## ordered HfSe1.5Te0.5 in Pm, #6, neutral tellurium vacancy defect, 24-atom cell, chemical potentials of the pure elements
rVV10 results
formation energy: 2.43 eV